When K3Ag3SbAs [R3m, No. 160] is calculated with evGW0@PBEsol, the absorption edge at α = 10 μm⁻¹ is 2.293 eV, the reflectance at 589 nm is 31.30 %, the refractive index at 589 nm is 3.505, the Im(ñ) at 589 nm is 0.337, the refractive index at 193 nm is 0.981 and the Im(ñ) at 193 nm is 1.278.
When Li3AsO4 [P-43n] (+3% biaxial strain in the (001) plane, other dimensions held) is calculated with DFT-r2SCAN, the absorption edge at α = 10 μm⁻¹ is 5.515 eV, the reflectance at 589 nm is 7.028 %, the refractive index at 589 nm is 1.722, the Im(ñ) at 589 nm is 0.000, the refractive index at 193 nm is 2.092 and the Im(ñ) at 193 nm is 0.334.
We ran HSE12 on Hg4Se3S [Cm] and found that its absorption edge at α = 10 μm⁻¹ is 3.369 eV, its refractive index at 589 nm is 2.921, its Im(ñ) at 589 nm is 0.000, its refractive index at 193 nm is 1.690 and its Im(ñ) at 193 nm is 2.472.